First-principles data

r²SCAN-D4/SMD//B3LYP-D4 predicts that aq. Br2 oxidation of Ga(OH)2(H2O)-PH2 (Ga-P bond, GaP cluster model) (3 more waters included explicitly, 1 mol dm⁻³ etchant, oxidation proceeds stepwise) (remark: this method missed its lab check; rough, as its top isn't a saddle; the metal has fewer neighbors than in many solids, so may react far more easily than its film; the metal may hold too few waters; ωB97M-V's barriers on metals are below measured ones) has a maximum Gibbs energy rise from the reactants or any minimum to a later transition state at 25 °C of 12.9 kJ mol⁻¹ and a log₁₀(k_TST/s⁻¹) per bond (25 °C, [etchant] = 1 M) of 10.5.

HSE06 on r²SCAN+rVV10 geometries predicts that antipolar orthorhombic (Pbca) HfO2 with Ce on 6.25% of the cation sites, with the dopants filling adjacent cation planes in turn, normal to the polar phase's c axis (unstrained Hf30Ce2O64 supercell) (remark: not checked against measurements) has an energy relative to the polar orthorhombic Pca2_1 phase of -10.1 meV per formula unit.

DD-PBE0 on r²SCAN+rVV10 geometries gives Ba-doped SrTiO3 perovskite (3 Ba replacing Sr per 4 f.u.) (lowest arrangement found, (110) film at -2% biaxial strain, space group Pmm2) (remark: not checked against measurements; for one orientation of the dopants) a calculated band-gap energy of 3.46 eV.

PBEsol predicts that strontium-doped HfO2 in the polar Pca2_1 phase, Sr on 6.25% of cation sites with compensating V_O on 3.12% of O sites (unstressed, a single quasi-random Hf30Sr2O62 supercell, uniform P reversal in which polar and spacer layers trade places) (remark: not checked against measurements) has a barrier height for polarization switching of 64.0 meV per formula unit, an energy of the polarization-reversed state with respect to the starting state, for a fixed dopant arrangement of 53.4 meV per formula unit and a Ps = ΔP/2 along the c axis of 43.6 μC/cm2.